DFT results

HSE06 run on orthorhombic BeHgZnTe3 (010) (space group Imm2), 8.5-Å-thick slab finished: electron affinity = 3.41 eV
optB88-vdW run on orthorhombic Ta3NbNi4Pt4 (space group Pmm2) (remark: doubtful: it includes the strain energy of another functional's geometry) finished: energy of formation = -0.51 eV/atom
LDA run on Na2CdBr4 (space group Cmmm), Pb substituting for Na, 1 in 8 finished: substitution energy = 3.48 eV
PBEsol run on tetragonal Ba2SmCu3O6 (space group P4/mmm), N-for-O substitution (5-fold site), 1 in every 24 substituted finished: lattice constant a = 3.848 Å, lattice constant c = 11.84 Å, mean distance from the doped site to its nearest neighbour = 1.750 Å, change in volume per atom = 0.329 %
HSEsol run on rhombohedral In3Al2P3Sb2 (11-20) (space group R3m), 6.3-Å-thick slab finished: ionization energy = 5.45 eV
evGW0@r2SCAN run on B3 BeSe, Sn-for-Be substitution, 1 in every 16 substituted finished: computed widest gap near the Fermi level = 1.618 eV, computed gap between filled and empty levels = 1.558 eV; vs expt.: undoped BeSe (adamantine, F-43m): band gap 4.3 eV (300 K)
r²SCAN run on monoclinic Na2CN2 (010) (space group C2/m), 4.9-Å-thick slab finished: ionization energy = 4.54 eV
sX-LDA run on trigonal Li2BaCaP2 (11-20) (space group P-3m1), 6.6-Å-thick slab finished: ionization energy = 3.72 eV
LDA run on trigonal Ir2Cu3Al3 (11-20) (space group P3m1), 10.4-Å-thick slab finished: work function = 4.71 eV
SevenNet-l3i5 (machine-learned potential) run on rhombohedral CdHgO2 (11-20) (space group R-3m), 7.0-Å-thick slab finished: surface energy = 0.37 J/m2
HSE06 run on HfSnGe2O8 (space group Cmmm), (100) surface, 9.7 Å film finished: computed smallest direct gap = 2.466 eV
HSE06 run on orthorhombic MgCd2SSe2 (001) (space group Immm), 11.7-Å-thick slab finished: computed band gap = 1.09 eV